DFT results

When the MnF3 + F channel of gas-phase MnF4 dissociation is calculated with CCSD(T)//ωB97X-D3(BJ) (remark: not checked against measurements; some of this molecule's thresholds have a large triples correction), the bond dissociation energy at 0 K is 2.33 eV. We ran HSE06 ΔSCF on r2SCAN geometries on an O atom (neighbours Ga at 1.78 Å (which has 3 O), Zn at 1.96 Å (4 O), Zn at 2.02 Å (4 O); 3.41 Å from the defect) at an O vacancy (charge +2; the missing O was bonded to 1 In, 1 Ga and 2 Zn; nearest metals Zn at 2.4 Å, In at 2.5 Å, Zn at 2.7 Å, Zn at 2.9 Å and Ga at 3.0 Å) in amorphous In-Ga-Zn-O (In:Ga:Zn = 1:1:2) (remark: not checked against measurements; a learned potential made the glass; includes a lasting rearrangement of the glass; without the cell's charged background, about 0.2 eV higher per unit of positive charge) and found that its O 1s binding energy relative to the average for oxygen in the defect-free film is 0.57 eV. We ran HSE06 on a single N-for-O substitution in amorphous-phase InGaZnO4 (parent site O, CN = 4: Ga (1.92 Å), Zn (1.94, 1.99, 2.06 Å)) (remark: a learned potential made the glass; not checked against measurements, and a related check on crystals missed; a single hole may be bound too weakly; one site in one model) and found that its effective two-electron correlation energy (U_eff) is -0.35 eV. When a surface Al atom (bonded to 6 Ni and 2 Al, and to O of the adsorbate; 0.2 Å above the adsorbate-free surface's top heavy atom) beside intact adsorbed EtOH on bare NiAl(110) (coverage 1.08 per nm²) is calculated with r2SCAN+rVV10, the length of the shortest aluminum–nickel bond is 2.50 angstrom, the longest Al–Ni bond length is 2.67 angstrom, the min. Al-Al bond distance is 2.87 angstrom, the longest Al-Al bond distance is 2.88 angstrom and the d(Al–O_ads) is 1.98 angstrom. When gaseous Si(NCO) (name: (isocyanato)silicon) is calculated with binary-encounter-Bethe (BEB) theory on Hartree-Fock orbitals with an ωB97M-V threshold (remark: not checked against measurements), the electron-impact total ionization cross section (TICS) at 50 eV is 7.31 Å², the electron-impact total ionization cross section (TICS) at 70 eV is 7.64 Å², the electron-impact total ionization cross section (TICS) at 100 eV is 7.39 Å², the electron-impact total ionization cross section (TICS) at 200 eV is 5.87 Å², the electron-impact total ionization cross section (TICS) at 500 eV is 3.47 Å² and the electron-impact total ionization cross section (TICS) at 1000 eV is 2.11 Å². We ran rev-vdW-DF2//r2SCAN+rVV10 on SiCl2 adsorbed on bare anatase TiO2(101) (coverage 0.86 per nm², intact) (remark: not checked against measurements; the gap nearly closes, so it's sensitive to the cell and method) and found that its adsorbate binding energy Eb (more negative = stronger binding) is -2.97 eV. We ran r2SCAN on Cu at the (21-31) twin boundary in hcp Ru (substituting on the most compressed Ru site, one solute atom per 0.93 nm²) (remark: this method missed its lab check) and found that its impurity segregation energy with respect to the substitutional position in bulk Ru (negative = attractive) is -0.39 eV. When Mg on Zn's site next to a vacancy of Zn in wurtzite ZnO (space group P63mc) (charge -2, atom: O with 1 Mg at 1.88 Å and 2 Zn at 1.88 Å, 1.9 Å from the defect) is calculated with HSE06 ΔSCF on r2SCAN geometries (remark: such values missed their lab check), the O 1s core-electron binding energy shift (ΔCEBE) relative to the pristine lattice is -2.03 eV. We ran optB88-vdW//r2SCAN+rVV10 on the reaction nPrCOOH → C4H7O2* + H* (by C-H scission; nPrCOOH = butanoic acid) on bare W(110) surface (surface cell area 1.13 nm²) (remark: not checked against measurements) and found that its adsorbed-product state energy with respect to the isolated reactants (with annealing of the surface) is -1.94 eV. We ran rev-vdW-DF2//r2SCAN+rVV10 on MoCl5 adsorbed on a full inhibitor layer of diethyl sulfide (bound by Et2S → C2H5S* + C2H5*; 2.6 per nm²) on bare Mo(110) surface (surface cell area 1.54 nm²) (remark: not checked against measurements; the inhibitors move aside, over an unknown barrier) and found that its molecular adsorption energy, E(surface + molecule) − E(surface) − E(molecule) is -4.31 eV. When the gas-phase reaction ZrCl3(NEtMe) → ZrHCl3 + MeN=CHMe is calculated with ωB97M(2)//PBE0-D3(BJ) (remark: not checked against measurements), the reaction enthalpy at 298 K is 222.0 kJ mol⁻¹. We ran PBE0-D3(BJ) on r2SCAN+rVV10 geometries on the reaction Si-CH3 + HF → Si-F + CH4 of one molecule with one Si-CH3 bond in low-k organosilicate glass (SiCOH) with a 2:3 CH3:Si ratio (Si27C18O45H54 supercell) (bond with min. ETS among those tested) (remark: barely checked against measurements; the glass is a bond-switching model; probably about 0.2 eV too low, to judge by coupled cluster on molecules) and found that its ΔE‡ relative to the molecule's lowest minimum beside the bond is 1.81 eV.